First-principles data

HSE06 run on monoclinic HfZrO₄ (Pc), (Sr_Hf–Ta_Hf) defect complex, alloy with ordered site occupancy (remark: the host may rearrange around Sr_Hf–Ta_Hf(+2)) finished: net spin moment (charge +2) = 1 μB
r²SCAN run on La2O3 (P-3m1), Cl migration by the vacancy mechanism, hexagonal, on O's site, paired with a vacancy of O, charge +1 (remark: If the spin changes on the way, to 2 unpaired electrons, the barrier in r2SCAN could be as low as 2.40 eV; If the spin changes on the way, to 2 unpaired electrons, the barrier in HSE06 could be as low as 2.57 eV) finished: migration barrier (within the (0 0 1) plane) = 2.62 eV, top of the highest hop in which the guest moves = 2.04 eV, upper bound on the migration barrier (in all three dimensions) = 2.88 eV
r2SCAN with HSE06 band edges run on monoclinic AgSnO(PO₄) (C2/c), point defect V_Ag, chemical potential limit: equilibrium with host decomposition phases (remark: further charges may be stable) finished: formation energy with Fermi level at valence band top (charge 0) = 0.60 eV, formation energy with Fermi level at valence band top (charge -1) = 1.88 eV
r2SCAN with HSE06 band edges run on orthorhombic NaTa₃O₈ (Ibam), point defect Na_Ta, Wyckoff 8j, x = 0.24, y = 0.26, z = 0 finished: emission width at 300 K (electron capture at charge 0) = 0.67 eV